Simulation summary

At the HSE06 on r²SCAN+rVV10 geometries level, the antipolar Pbca phase of HfO₂ (ε_xx = ε_yy = +1% referred to the polar phase's (101) plane, this phase's own lowest-energy orientation) (remark: not checked against measurements) shows a highest filled level relative to the polar Pca21 film's (aligned at the anions) of -0.12 eV and a lowest empty level relative to the polar Pca21 film's (aligned at the anions) of -0.22 eV.

According to HSE06 on r²SCAN+rVV10 geometries, antipolar orthorhombic (Pbca) HfO2 with Ce on 6.25% of the cation sites (clamped to the polar phase's (111) plane at -3% biaxial strain, in its own lowest orientation, one quasi-random Hf30Ce2O64 cell) (remark: not checked against measurements) has a highest filled level relative to the polar Pca21 film's (aligned at the anions) of -0.11 eV and a lowest empty level relative to the polar Pca21 film's (aligned at the anions) of 0.07 eV.

At the HSE06 on r²SCAN+rVV10 geometries level, tetragonal (P42/nmc) ZrO2 with Sr on 3.12% of the cation sites and compensating vacancies on 1.56% of the O sites (clamped to the polar phase's (111) plane at -2% biaxial strain, in its own lowest orientation, one quasi-random Zr31SrO63 cell) (remark: not checked against measurements) shows a highest filled level relative to the polar Pca21 film's (aligned at the anions) of -0.08 eV and a lowest empty level relative to the polar Pca21 film's (aligned at the anions) of 0.44 eV.

At the HSE06 on r²SCAN+rVV10 geometries level, Ca-doped monoclinic HfO₂ (P21/c) with Ca on 3.12% of cation sites and charge-compensating vacancies on 1.56% of O sites (epitaxial constraint: polar phase (001), biaxial strain +2%, orientation of lowest energy for this phase, 1 SQS, Hf₃₁CaO₆₃) (remark: not checked against measurements) shows a highest filled level relative to the polar Pca21 film's (aligned at the anions) of 0.07 eV and a lowest empty level relative to the polar Pca21 film's (aligned at the anions) of 0.32 eV.

At the HSE06 on r²SCAN+rVV10 geometries level, polar orthorhombic (Pca21) HfO₂ with Al on 6.25% of the cation sites and compensating vacancies on 1.56% of the O sites (epitaxial constraint: polar phase (111), biaxial strain -1%, orientation of lowest energy for this phase, 1 SQS, Hf₃₀Al₂O₆₃) (remark: not checked against measurements) shows a highest filled level relative to the polar Pca21 film's (aligned at the anions) of 0.00 eV and a lowest empty level relative to the polar Pca21 film's (aligned at the anions) of 0.00 eV.

According to HSE06 on r²SCAN+rVV10 geometries, Al-doped monoclinic Hf₀.₅Zr₀.₅O₂ (P21/c) with Al on 6.25% of cation sites and charge-compensating vacancies on 1.56% of O sites (epitaxial constraint: polar phase (001), biaxial strain -1%, orientation of lowest energy for this phase, 1 SQS, Hf₁₅Zr₁₅Al₂O₆₃) (remark: not checked against measurements) has a highest filled level relative to the polar Pca21 film's (aligned at the anions) of -0.06 eV and a lowest empty level relative to the polar Pca21 film's (aligned at the anions) of 0.12 eV.